Simulation summary

Task: estimate the RPBE result for perfect face-centred cubic Cu (tensile test along the (321) normal at 0 K with fixed in-plane lattice parameters and no shear, slip prevented by using the smallest cell, tension taken as positive).
Answer: normal stress at 18% strain 16.0 GPa, normal stress at 21% strain 16.5 GPa, normal stress at 24% strain 16.8 GPa, normal stress at 27% strain 17.0 GPa, normal stress at 27.75% strain 17.0 GPa and normal stress at 28.5% strain 16.9 GPa